Simulation summary

A neutral Al-on-Cu antisite in TaCuAl2 (P4/mmm) (32-atom cell) was studied in LDA, where its DOS near EF (about ±0.4 eV) equals 0.308 states/eV per atom. Within r2SCAN, a neutral Al vacancy in YAlGe (I4/mmm) (30-atom cell) is found to have a DOS near EF (about ±0.4 eV) of 0.341 states/eV per atom. P1 Ru1 Sr1 Zn1 (P4/nmm) was studied in HSE06, where its DOS near EF (about ±0.4 eV) equals 0.330 states/eV per atom. Within optB88-vdW, Ge_Si in Pt2 Si1 Y1 (Pnma) (1-in-8 replacement) is found to have a DOS near EF (about ±0.4 eV) of 0.373 states/eV per atom. Within LDA, As2 Ga3 In1 N2 (Pm) is found to have a DOS near EF (about ±0.4 eV) of 0.109 states/eV per atom. Nb5Se2 (I4/mmm) was studied in r²SCAN+D3(BJ), where its DOS near EF (about ±0.4 eV) equals 0.680 states/eV per atom. Cu1 S2 Se3 Y6 (C2/m) was studied in LDA, where its DOS near EF (about ±0.4 eV) equals 0.426 states/eV per atom. Within r²SCAN+rVV10, Ca1 Co2 Ge1 Si1 (I4mm) is found to have a DOS near EF (about ±0.4 eV) of 0.434 states/eV per atom. Rh1 Ta1 (P4/nmm) was studied in HSE06, where its DOS near EF (about ±0.4 eV) equals 0.637 states/eV per atom. Within rev-vdW-DF2, ScNiCu (I4mm) is found to have a DOS near EF (about ±0.4 eV) of 0.699 states/eV per atom. Au1 Sb1 Se3 Sr1 (P2_1/m) was studied in LDA, where its DOS near EF (about ±0.4 eV) equals 0.101 states/eV per atom. Hf1 Sn1 W2 (P2_1/m) was studied in PBEsol, where its DOS near EF (about ±0.4 eV) equals 0.549 states/eV per atom. V_Cu^{0} (next to 4 Cu and 8 Pt) in Cu1 Pt2 (P-1) (supercell of 36 atoms) was studied in HSE06, where its DOS near EF (about ±0.4 eV) equals 0.568 states/eV per atom. Within SCAN+rVV10, Zn substituting for As in Cu3AsS4 (P-43m) (1 in 8) is found to have a DOS near EF (about ±0.4 eV) of 0.416 states/eV per atom. N_B (3-fold site) in B4 Cr1 Fe2 Mg1 (Pmmm) (1-in-16 replacement) was studied in HSEsol, where its DOS near EF (about ±0.4 eV) equals 0.182 states/eV per atom, its near-EF spin polarization equals -21.65 %, its total magnetic moment per cell equals 26.79 μ_B and its largest on-site spin moment equals 2.541 μ_B. Ir4 Sc1 Ti2 V2 Y1 (C222) was studied in WC, where its DOS near EF (about ±0.4 eV) equals 0.803 states/eV per atom. Within vdW-DF, V_Mo^{0} in Mo1 N3 W2 (P-6m2) (supercell of 24 atoms) is found to have a DOS near EF (about ±0.4 eV) of 0.465 states/eV per atom. Co_Ir (4-fold site) in Al1 B2 Ir5 Mg2 (P4/mbm) (1-in-20 replacement) was studied in HSE06, where its DOS near EF (about ±0.4 eV) equals 0.205 states/eV per atom. As2 In1 Pd7 Sb2 (C2/m) was studied in SCAN+rVV10, where its DOS near EF (about ±0.4 eV) equals 0.327 states/eV per atom. B2 Mo1 Ni1 (Pnma) was studied in r2SCAN, where its DOS near EF (about ±0.4 eV) equals 0.267 states/eV per atom. Mo1 Nb1 S8 W2 (P1) was studied in rVV10, where its DOS near EF (about ±0.4 eV) equals 0.309 states/eV per atom. Within HSE06, Hf3Co6B3SiGe2 (Fmm2) is found to have a DOS near EF (about ±0.4 eV) of 0.264 states/eV per atom and a ΔE_mix vs. I4mm HfCo2BSi and I4mm HfCo2BGe of 3.125 meV per atom. Within AM05, Mg2Sc2Ag3Zn (P-4m2) is found to have a DOS near EF (about ±0.4 eV) of 0.591 states/eV per atom. A neutral La vacancy (next to 2 O) in La4In2O (I4/mmm) (35-atom cell) was studied in r2SCAN, where its DOS near EF (about ±0.4 eV) equals 0.783 states/eV per atom.